Computed values

Calculations on trichloro(cyclopentadienyl)hafnium adsorbed on a full inhibitor layer of acetylacetone (enol) (bound by Hacac → C5H7O2* + ½ H2; 2.7 per nm²), less one molecule per cell, on clean Cu(111) surface (1.48 nm² periodic slab model) with transition-state theory on r2SCAN+rVV10 (remark: not checked against measurements; the inhibitors move aside, over an unknown barrier; with estimated vibrations) yield an Arrhenius E_a for molecular desorption at 250 °C of 1.06 eV, a log10 of the prefactor of molecular desorption in s⁻¹ at 250 °C of 18.2, a decadic logarithm of the molecular desorption rate constant in s⁻¹ at 150 °C of 5.6, a decadic logarithm of the molecular desorption rate constant in s⁻¹ at 250 °C of 8.0 and a decadic logarithm of the molecular desorption rate constant in s⁻¹ at 350 °C of 9.6.
With r2SCAN-D4//ωB97X-D3(BJ), we obtain for the reaction of TiBr₄ with N₂H₄ to form Ti(NH₂NH)Br₃ and HBr in the gas phase (remark: the same calculation in ωB97M-V missed its lab check on activation energies; one step's saddle wasn't found in DFT) a ΔH_TS (298 K, singlet, step 2 of 2, vs. separated reactants) of -26.4 kJ mol⁻¹.
Calculations on AlH2(acac) adsorbed on Rh(111) (acac: acetylacetonate) with detailed balance with unit sticking on optB88-vdW//rev-vdW-DF2 (remark: the same calculation in rev-vdW-DF2 missed its lab check on binding energies; some starts fell apart, so it may be short-lived) yield a log10(k_des/s⁻¹) at 200 °C of -6.7, a log10(k_des/s⁻¹) at 300 °C of -2.2 and a log10(k_des/s⁻¹) at 400 °C of 0.9.
Calculations on gaseous ReF2⁺ (cation of: rhenium difluoride) with ωB97M-V//ωB97X-D3(BJ) yield a ground-state multiplicity of 5.
Calculations on the reaction Cl(surface) + HF(g) → F(surface) + HCl(g) on Si₀.₅Ge₀.₅(100)-(2×1), with one Cl on each dimer atom, after replacing 3.3 Cl per nm² by F (in-plane supercell area: 1.23 nm2) with r2SCAN+rVV10 (remark: this method missed its lab check on metals; one random arrangement of the alloy) yield a mean ΔE_rxn from zero up to this coverage of -0.17 eV and a ΔE_r averaged over the coverage interval starting at 1.6 nm⁻² and ending at this coverage of -0.17 eV.
Calculations on the reaction [C2F3O2]* + Ru(tmm)(CO)3 → [C2F3O2]Ru(tmm)(CO)2* + CO (Ru(tmm)(CO)3 = tricarbonyl(trimethylenemethane)ruthenium) at a full inhibitor layer of CF3COOH (bound by CF3COOH + OH* → C2O2F3* + H2O; 3.4 per nm²), less one molecule per cell, on amorphous SiO₂ with 4.1×10¹⁴ OH/cm² (1.45 nm² surface unit cell, gas-phase pressure of 10 Pa) with transition-state theory on rev-vdW-DF2//r2SCAN+rVV10 (remark: not checked against measurements; an unconfirmed saddle; one patch of a glass that a learned potential made; the slab has a lower form; with estimated vibrations) yield an Arrhenius activation energy referenced to the adsorbed state at 250 °C of 1.79 eV, a log10[k(250 °C)/s⁻¹] for the adsorbed precursor state reacting of -5.3, a log10 of the reverse rate constant in s⁻¹ at 250 °C of 11.3 and a log10 of the probability of reaction per gas-surface collision at 250 °C of -18.9.
Calculations on [Al(C₂H₃O₃)(H₂O)₄]²⁺ in aqueous solution (octahedral, singlet, ligand bound by 1 alcohol OH and 1 carboxyl O, protonated at coordinated alcohol O; ligand, in any protonation state: glycolate) with ωB97M-V/SMD//B3LYP-D4 with no outer waters yield an IAO net charge q(Al) of 1.55 e, an intrinsic atomic orbital charge on the glycolate ligand of -0.46 e, an average intrinsic atomic orbital (IAO) charge per coordinated water molecule of 0.23 e and a maximum hydrogen IAO charge of 0.463 e.
Calculations on an O atom (in O3Ru; bonded to Ru, and to Ti of the surface; one of 3 alike) of the adsorbed product of the step RuO4 → RuO3* + O* on bare TiN(100) (coverage 0.86 per nm²) with r2SCAN ΔSCF on r2SCAN+rVV10 geometries (remark: not checked against measurements; may be in another magnetic state; the product may have lower forms) yield an O 1s binding energy shift relative to O bonded to Ru in gas-phase RuO₄ (work function of the adsorbate-free surface added) of -7.33 eV, an O 1s XPS shift due to initial-state effects, relative to Ru-bound O in RuO₄ vapor, after adding the work function of the surface without adsorbate of -4.37 eV and a final-state term of ΔBE(O 1s) vs. O bonded to Ru in gas-phase RuO₄, after adding the work function Φ of the adsorbate-free surface of -2.96 eV.